the gas-phase dissociative electron attachment e⁻ + AlMe3(OH2) → AlMe2(OH2) + CH3⁻ / ωB97M-V//ωB97X-D3(BJ) (remark: not checked against measurements) / thermodynamic threshold energy at 0 K: 3.74 eV
reaction cyclo[CH(Si)CHCHCHCH]* → (Cp)* + Si* on Si-terminated tetragonal MoSi2(112) / harmonic transition-state theory on rev-vdW-DF2 (remark: this method missed its lab check on barriers; the surface itself rearranges) / log10 of the backward rate constant in site⁻¹ s⁻¹ at 300 °C and unit coverages: 9.7
a free-standing (-101) film of 8 cation layers cut from monoclinic (P21/c) HfO2, with 1 HF taken up on each face per 35 Å² cell / LDA on r²SCAN+rVV10 geometries (remark: not checked against measurements) / surface energy per unit area (mean of both faces, relative to the crystal and free HF at 0 K): 0.51 J/m2 / total energy referenced to the bulk monoclinic (P21/c) crystal and isolated HF molecules at T = 0 K: 138.4 meV per cation / adsorption energy per HF relative to the bare film (negative if favorable): -2.603 eV
reaction Mo(Cp)* + O* → Mo(cyclo[CCHCHCHCH])* + OH* on Mo(111) / r²SCAN+rVV10//rev-vdW-DF2 (remark: this method puts whole depositions too far uphill) / reaction energy with each species adsorbed separately: 0.83 eV